Simulation summary

[DFT-r2SCAN] Mn2Fe3GeSi2 (Cmcm), (110) surface: γ_surf = 1.67 J/m²
[DFT-r2SCAN] Sc4AlN3 (Cmcm, #63), (021) slab: work function Φ = 3.01 eV
[r2SCANh] W(AsO3)(AsO4) (C2, #5), species: O2, start: crystal (remark: the crystal is unstable): reaction energy for O2 evolution = 0.49 eV per molecule
[DFT-r2SCAN] CsRuIrAs2 (I-4m2, #119): calculated E_gap = 0.00 eV